DFT results

With HSE06-D3(BJ)//r²SCAN+rVV10 with a ωB97M-V cluster correction, we obtain for the etch step (*O)SiF3 + NH3(g) → *OH + SiF3(NH2)(g) (NH3 breaking the last Si-O back bond; once the site has reacted with 2 HF) on a-SiO2 surface with OH coverage of 4.1 nm⁻² (at the Si atom initially coordinated to three F at 1.56, 1.57 and 1.57 Å and one O at 1.60 Å, breaking the 1.60 Å bond, 1.45 nm² supercell) (remark: not checked against measurements; one patch of a glass that a learned potential made; one site of one small amorphous model; the surface is metastable, as it has a lower form) an energy of adsorption before reaction (negative = favourable) of -0.92 eV, a ΔE_rxn with reactants and products at infinite separation of 0.54 eV, a reaction energy from separated reactants to adsorbed products of 0.05 eV and a desorption energy E_des of the volatile product of 0.49 eV.

Calculations on the reaction Si2H6(g) + Cl* → SiH3* + SiH3Cl(g) (exchange with a surface group; the two bonds swap partners) at a surface Ge atom next to Si on Cl-covered Si(001)-2×1 (surface supercell of 2.36 nm²) with RPBE//r²SCAN+rVV10 (remark: not checked against measurements) yield a ΔE_ads before reaction (negative if bound) of 0.16 eV, an energy of the separated products relative to the separated reactants of -0.46 eV and a reaction energy from separated reactants to adsorbed products, before desorption of 0.72 eV.

With HSE06-D3(BJ)//r²SCAN+rVV10, we obtain for the reaction Hf(NMe2)4 → Hf(NMe2)3* + NMe2* (dissociative adsorption) on bare Ge(100)-p(2×2), buckled-dimer reconstruction (surface supercell of 1.28 nm²) (remark: not checked against measurements) a ΔE_ads before reaction (negative if bound) of -2.97 eV and a reaction energy with the separated reactants as the zero of energy, to the product of -2.83 eV.

With rev-vdW-DF2//r²SCAN+rVV10, we obtain for the reaction H2O(g) → OH* + H* (dissociative adsorption) at two neighbouring top atoms (bare Si and bare Si) on otherwise H-covered Si(111) (1.15 nm² cell) (remark: not checked against measurements) a ΔE_ads before reaction (negative if bound) of -0.92 eV and a reaction energy with the separated reactants as the zero of energy, to the product of -2.87 eV.